{"formula": "barium orthotitanate", "sg": "I4/mmm, no. 139", "case": "(001) surface plane, slab thickness = 20.2 Å", "xc": "PBEsol", "E_vac − E_CBM [eV]": 1.47}
{"formula": "GaIn3N3As", "sg": "P3m1, no. 156", "case": "(11-20) surface plane, slab thickness = 3.6 Å", "xc": "revPBE+D3(BJ)", "E_vac − E_CBM [eV]": 3.82}
{"formula": "PbMgCSe", "sg": "R3m, no. 160", "case": "(11-20) surface plane, slab thickness = 5.9 Å", "xc": "vdW-DF-C09", "remark": "doubtful: the cells may differ in a second way, such as a distortion that only some of them made, so their differences needn't come from the stated change", "E_vac − E_CBM [eV]": 3.75}
{"formula": "BiSbSeTe2", "sg": "C2/m, no. 12", "case": "two-dimensional structure, number of layers: 2", "xc": "LDA", "E_vac − E_CBM [eV]": 4.54}
{"formula": "ordered CsBr0.5I0.5", "sg": "P4/mmm, no. 123", "case": "(110) surface plane, slab thickness = 12.4 Å", "xc": "PBE+SOC", "E_vac − E_CBM [eV]": 1.45}
{"formula": "AlLaH6", "sg": "R-3m, no. 166", "case": "(11-20) surface plane, slab thickness = 16.1 Å", "xc": "HSE06@PBE", "E_vac − E_CBM [eV]": 2.69}
{"formula": "zinc-blende GaP", "sg": "F-43m", "case": "(110) surface, 17.3 Å film", "xc": "PBE+D3(BJ)", "E_vac − E_CBM [eV]": 4.25, "experiment": "electron affinity 3.45 eV (single crystal, (110) face, cleaved surface, approximate preliminary value, photoemission)"}
{"formula": "Ga3PAs2", "sg": "Imm2, no. 44", "case": "(100) surface plane, slab thickness = 5.9 Å", "xc": "revPBE+D3(BJ)", "E_vac − E_CBM [eV]": 4.74}
{"formula": "antifluorite sodium sulfide", "case": "(110) surface plane, slab thickness = 11.6 Å", "xc": "revPBE+D3", "E_vac − E_CBM [eV]": 2.12}
{"formula": "CuPt-ordered Ga0.5Al0.5As", "sg": "R3m, no. 160", "case": "(11-20) surface plane, slab thickness = 6.1 Å", "xc": "HSE06@PBE", "E_vac − E_CBM [eV]": 4.63}
{"formula": "zinc-blende InSb", "sg": "F-43m", "case": "(110) surface, 7.0 Å film", "xc": "HSEsol", "E_vac − E_CBM [eV]": 4.22, "experiment": "electron affinity 4.59 eV (single crystal, (110) face, photoelectric threshold minus gap)"}
{"formula": "ordered Sn0.5Si0.5O2", "sg": "P-421m, no. 113", "case": "(100) surface plane, slab thickness = 11.3 Å", "xc": "PBE", "E_vac − E_CBM [eV]": 5.50}
{"formula": "YBi3O4Cl4", "case": "sheet", "xc": "PBE", "remark": "doubtful", "E_vac − E_CBM [eV]": 4.15}
{"formula": "tin selenide", "case": "two-dimensional structure", "xc": "LDA", "E_vac − E_CBM [eV]": 3.72}
{"formula": "Hf2SrBaO6", "sg": "I-42m, no. 121", "case": "(100) surface plane, slab thickness = 8.7 Å", "xc": "PBEsol", "E_vac − E_CBM [eV]": 2.30}
{"formula": "ZnCd3Se2Te2", "sg": "Cm, no. 8", "case": "(010) surface plane, slab thickness = 8.9 Å", "xc": "HSE06@PBE", "E_vac − E_CBM [eV]": 3.89}